Calculated properties

orthorhombic NaGe$_{3}$P$_{3}$ (Pmc2$_{1}$) by HSE06 with spin–orbit coupling => thermopower of the undoped material at 900 K assuming DOS-proportional scattering -930 uV/K
tetragonal Y$_{2}$Pd$_{2}$O$_{5}$ (P4$_{2}$/m) by r²SCAN => max. polar LO freq. 647 cm⁻¹
triclinic C4H5AgN4S2 (P-1), hole-type charge carriers by HSE06 with spin–orbit coupling => S at carrier concentration 1e+18 cm⁻³ and T = 900 K 733 uV/K, S at carrier concentration 1e+19 cm⁻³ and T = 900 K 534 uV/K, S at carrier concentration 1e+20 cm⁻³ and T = 900 K 335 uV/K, S at carrier concentration 1e+21 cm⁻³ and T = 900 K 127 uV/K
monoclinic BiNi$_{2}$BP$_{2}$O$_{10}$ (P2$_{1}$/m) by r²SCAN+U => high-frequency edge of the phonon DOS 1186 cm⁻¹, zone-center wavenumber ν$_{LO}$ of the highest longitudinal mode 1186 cm⁻¹, average phonon wavenumber 496 cm⁻¹, Debye temperature from the first moment of the phonon density of states 951 K, largest phonon band gap 96 cm⁻¹, zero-point energy (ZPE) 92.2 meV per atom
rhombohedral MgZnFe$_{4}$O$_{8}$ (R3m) by r²SCAN+U => saturation magnetisation μ_0M_s 0.78 T [experiment: Mg0.5Zn0.5Fe2O4 (alloy, Fd-3m): saturation magnetisation = 0.35 T (ceramic)]
tetragonal Ag$_{2}$BeSnS$_{4}$ (I-42m), temp. 300 K by r²SCAN => lattice thermal conductivity (k$_{L}$) 1.1 W m⁻¹ K⁻¹, lattice thermal conductivity κ$_{pure}$ of isotopically pure material 1.1 W m⁻¹ K⁻¹, lattice thermal conductivity κ$_{L}$ for 100 nm grains 0.91 W m⁻¹ K⁻¹, phonon thermal diffusivity 0.64 mm²/s, ρc_v 1.74 MJ/(m³ K), specific-heat-weighted anharmonic phonon linewidth in percent of frequency 5.3
sulvanite-type Cu$_{3}$TaTe$_{4}$, temp. 600 K by r²SCAN+rVV10 => size of cubic forces relative to harmonic forces in per cent for classical thermal motion 26, four-phonon percentage of the total scattering rate of heat-carrying phonons 15, percentage contribution of tunneling to thermal conductivity 3
monoclinic CuUO$_{4}$ (P2$_{1}$/c), temp. 300 K by r²SCAN => median mean free path of heat carriers 37 nm, median group velocity of heat-carrying phonons 2.5 km/s, median relaxation time τ of the heat carriers 13 ps